DFT results

Cu₂Te₃ in C2/m was studied in optB86b-vdW, where its magnetic moment equals 0.0 μB/atom.

Mg₄VO₅ in C2/m was studied in r2SCAN+U, where its shear modulus of elasticity equals 129 GPa and its E equals 310 GPa.

Within r2SCAN+U, a Ba₂NiUO₆(111) slab in Fm3̄m is found to have a surface formation energy of 1.0 J/m².

Mg₆GeO₈ in Fm3̄m was studied in HSE06, where its theoretical minimum vertical gap between the valence and conduction bands equals 6.23 eV, its density equals 3.91 g cm⁻³ and its formation energy with respect to competing phases equals 10 meV/atom.